Simulation summary

Q: What does RPBE give for PdCuIn in P3m1, no. 156 (at the lattice parameters of AuCuIn)?
A: The density of states within about 0.2 eV of the Fermi level is 0.378 states/eV per atom and the mean Fermi velocity is 8.663 10⁵ m/s.

Q: What does DFT-PBEsol give for KNbO3 in P4mm, no. 99 (remark: doubtful)?
A: The hole mass (harmonic mean over directions) is 1.434 m_e.

Q: What does DFT-PBEsol give for Sn2PbSiO8 in C2, no. 5?
A: The calculated band gap is 0.40 eV.

Task: estimate the rVV10 result for SnGeSi4N8 in Pm (remark: doubtful).
Answer: hole mass (harmonic mean over directions) 1.637 m_e

Task: estimate the vdW-DF2 result for VPtSe2Te2 in P2/m, no. 10 (remark: doubtful: it includes the strain energy of another functional's geometry).
Answer: formation energy -0.17 eV per atom

Task: estimate the DFT-PBE result for an atomically thin sheet of ordered In0.375Ga0.625Se (biaxial in-plane strain ε = -2%) (remark: doubtful).
Answer: electron affinity 3.96 eV

Task: estimate the PBE+D3(BJ) result for HfS2 in P63mc, no. 186.
Answer: elastic constant C33 41.01 GPa, elastic constant C44 7.78 GPa and Poisson's ratio (Hill average) 0.245

Q: What does DFT-PBEsol give for Cr2MoCN2 in Amm2, no. 38 (at a pressure of 4 GPa)?
A: The lattice constant a is 2.655 Å, the lattice constant b is 2.733 Å, the lattice constant c is 14.10 Å, the density is 7.791 g/cm³, the mean distance to the nearest neighbour is 2.040 Å and the shortest distance from N to its first shell of neighbours is 2.028 Å.